Simulation summary

DFT (PBEsol) predicts that GaAlCu2S4 [No. 82] (remark: doubtful: it includes the strain energy of another functional's geometry) has an E_mix (ref. CuGaS2 and CuAlS2, both I-42d) of 1.947 meV per atom.